ScGeO, thin film exposing the (100) face, about 7 Å thick (on the ordered crystal's own axes), with La for the outermost Sc; HSE06 (remark: doubtful); work function: 2.32 eV